Computed values

crystal & space group & functional & mixing energy relative to SiO$_2$ and GeO$_2$ in the C2/c structure [meV per atom] \\
\hline
Si3Ge5O16 & P1 & r²SCAN & 10.60 \\